crystal; space group; system; method; remark; result
Ga4TeSeS2; -; ultrathin sheet, biaxial in-plane strain ε = +4%; r2SCAN meta-GGA; doubtful; IP 6.17 eV
hexagonal ReWMo2S8; P-6m2; -; DFT-LDA; -; mean density of states in a window of roughly ±0.4 eV centred on EF 0.251 states/eV per atom
tetragonal Fe6PtCu; P4/mmm; -; PET-OMat-S (machine-learned potential); -; "C44 92.86 GPa; polycrystalline Poisson's ratio ν (Hill average) 0.355; longitudinal wave velocity of the polycrystalline aggregate 4.417 km s⁻¹; transverse elastic wave velocity in the polycrystal 2.092 km s⁻¹; θD from the mean sound velocity 303.5 K"
Pd5AlI2; -; sheet, +1.5% uniaxial strain in its plane, at right angles to a shortest lattice vector; MACE-MPA-0 (machine-learned potential); -; lowest optical phonon frequency at Γ (imaginary shown as negative) 54.74 1/cm
monoclinic Ge2Sb2Te5; Cm; +1% equibiaxial strain in (001); rev-vdW-DF2; -; mean in-plane stress (negative in compression) 0.832 GPa
GeSiN2O; P21; -; DFT (PBEsol); -; volume per atom 13.0 Å3/atom
hexagonal TaNbC2; P-6; at 10 gigapascals; RPBE; -; volume per atom 11.9 Å3/atom
tetragonal YCu4Al8; I4/mmm; -; rev-vdW-DF2; -; heat of formation -0.31 eV/atom
orthorhombic RuTaO4; Cmmm; -; PBE+U; -; net magnetic moment μ 0.15 Bohr magnetons per atom
WMoS4; -; ultrathin sheet; DFT (PBEsol); without LO-TO splitting; highest Γ-point phonon frequency 460 1/cm
rhombohedral Ge4S4SeTe3; R3m; -; PET-MAD-S 1.6 (machine-learned potential); -; "arithmetic mean of the Voigt and Reuss shear moduli 12.28 GPa; polycrystalline Young's modulus (Hill) 32.83 GPa; C11 62.61 GPa; C12 43.80 GPa; C13 18.47 GPa; C33 38.22 GPa"
AgCuAl2; P-3m1; -; EAM (force field); -; "C11 82.40 GPa; C12 97.26 GPa; C13 82.99 GPa; C33 114.8 GPa; C44 35.52 GPa"
In3AlGa2P6; P31m; +1% biaxial strain in the (0001) plane; DFT (PBEsol); -; me* 0.14 m0
rhombohedral Ge3Si; R3m; +2.4% biaxial strain in (11-20), no Poisson relaxation; SevenNet-0 (machine-learned potential); -; lowest optical phonon frequency at Γ (imaginary shown as negative) 72.07 1/cm
tetragonal Ga4N2PAs; I-42m; +3% equibiaxial strain in (110); PBEsol+D3; -; "energy relative to the unstrained structure 18.75 meV per atom; mean in-plane stress (negative in compression) 6.165 GPa"
tetragonal Zn4HfSiO8; I-4; -; DFT (PBEsol); -; "C33 154.7 GPa; C44 38.58 GPa; polycrystalline Poisson's ratio ν (Hill average) 0.385; longitudinal wave velocity of the polycrystalline aggregate 5.344 km s⁻¹; transverse elastic wave velocity in the polycrystal 2.311 km s⁻¹; θD from the mean sound velocity 336.2 K"
orthorhombic RuTiS4; Cmmm; at 7.5 gigapascals; DFT (PBEsol); -; mean density of states in a window of roughly ±0.2 eV centred on EF 0.606 states/eV per atom
hexagonal Sc6NiTe2; P-62m; -; SCAN; -; mean density of states in a window of roughly ±0.2 eV centred on EF 1.142 states/eV per atom
ZrSnSe4; -; ultrathin sheet; HSE06 hybrid DFT; doubtful: the gap is so narrow that the bands may be crossed or inverted; theoretical minimum direct band gap 0.904 eV
C14 SrMg2; -; in the unit cell of BaMg2; DFT-LDA; -; lowest optical phonon frequency at Γ (imaginary shown as negative) 58.93 1/cm
triclinic MnNiB2P2; P1; in the unit cell of MnIrB2P2; DFT (PBEsol); -; "mean nearest-neighbour distance 2.043 angstrom; average of the 3 shortest interatomic distances from the Ni site 2.143 angstrom"
tetragonal MgZnO2; P-4m2; -0.5% equibiaxial strain in (001); DFT (PBE); without LO-TO splitting; highest Γ-point phonon frequency 517 1/cm
monoclinic TaNb2P3; C2; -; DFT (PBEsol); -; energy relative to the ordered Cc structure -0.311 meV per atom
tetragonal Ba3ZrSn2O9; P4/mmm; -; rigid-ion Morse (force field); -; "arithmetic mean of the Voigt and Reuss shear moduli 97.13 GPa; polycrystalline Young's modulus (Hill) 243.1 GPa; C11 306.7 GPa; C12 91.29 GPa; C13 92.74 GPa; C33 298.1 GPa"
ZrTi2GeO8; Cm; -; DFT-LDA; -; harmonic average of the effective mass of holes over crystal directions 2.317 m0
rhombohedral HgZnSeTe; R3m; -; SevenNet-l3i5 (machine-learned potential); -; "arithmetic mean of the Voigt and Reuss shear moduli 13.34 GPa; polycrystalline Young's modulus (Hill) 35.85 GPa; C11 56.14 GPa; C12 27.40 GPa; C13 26.57 GPa; C33 73.69 GPa"
rhombohedral AuGaOTe; R3m; at 2 gigapascals; r2SCAN meta-GGA; -; mean density of states in a window of roughly ±0.2 eV centred on EF 0.233 states/eV per atom
orthorhombic MnPO4; Cmcm; -2% equibiaxial strain in (001); DFT (PBEsol); -; "mean density of states in a window of roughly ±0.4 eV centred on EF 0.138 states/eV per atom; spin polarization around the Fermi energy 99.61 %; max. atomic spin moment ms 3.612 Bohr magnetons"
Ga3PAs2; Cm; -; PET-OMat-S (machine-learned potential); -; energy relative to the ordered Imm2 structure 2.189 meV per atom
AgBiCl4; -; ultrathin sheet; DFT (PBE); -; IP 6.56 eV
tetragonal AlPS4; P-42c; -; PBE+D3(BJ); without LO-TO splitting; highest Γ-point phonon frequency 583 1/cm
triclinic Li4H4SeSO10; P1; -0.5% [100] uniaxial strain; PBEsol+D3(BJ); -; theoretical E_gap 4.26 eV